DFT results

Task: estimate the LDA on r2SCAN+rVV10 geometries result for a free-standing (011) film of 8 cation layers cut from polar orthorhombic (Pca21) Hf0.5Zr0.5O2 (polar axis c, Hf and Zr in alternate planes, with 5 H2O taken up on each face per 37 Å² cell) (remark: the same calculation in r2SCAN+rVV10 missed its lab check; includes the effect of the field from its faces' net charge; rough, as the bare film leaves this phase).
Answer: adsorption energy per H₂O relative to the bare film (negative if favorable) -1.336 eV

Q: What does B3LYP-D4/C-PCM give for the fourth intermediate in the aqueous cleavage of the Si-N bond of SiF3-N(SiH3)2 (a cluster model of silicon nitride) by water (helped by HF) (3 further explicit waters, etchant at 1 mol/L, associative path; at this point: adduct)?
A: The Si–N_LG distance (LG: leaving group) is 2.022 Å, the d(Si–O) of the new bond is 1.762 Å and the new bond–leaving group bond angle is 88 degrees.

Q: What does rev-vdW-DF2 give for AlCl2 adsorbed on Al-terminated Al3Ta(110) (remark: this method missed its lab check)?
A: The E_f [reference phases: Al(s), HCl(g), H₂(g)] is -3.22 eV.

Task: estimate the PBEsol on rescaled r2SCAN geometries result for cleavage along a (111) plane decorated with H interstitials in Ge [Fd3̄m, #227] (7.16 H per nm² or 1 per primitive cell of the plane, neutral cell, cut between atomic planes 2.46 Å apart) (remark: not checked against measurements; the guests' form in the crystal is probably only metastable).
Answer: change in work of separation per H solute atom vs. the undoped crystal, without surface relaxation -1.52 eV, rigid-block cohesive strength estimated at the separation of maximum traction in r2SCAN 6.69 GPa and relative change in cohesive strength vs. the pure crystal (estimated at the r2SCAN peak-stress separation) -57.2 %